With PBEsol, we obtain for a thin (0001)-oriented layer of Ni6Sc2Si (around 11 Å in thickness, indices relative to the ordered structure's axes, outermost Ni exchanged for Pd) an electron work function of 4.62 eV.

Calculations on a thin (10-10)-oriented layer of AuPdSb2 (around 15 angstroms thick, outermost antimony swapped out for arsenic) with r²SCAN yield an electron work function of 4.90 eV.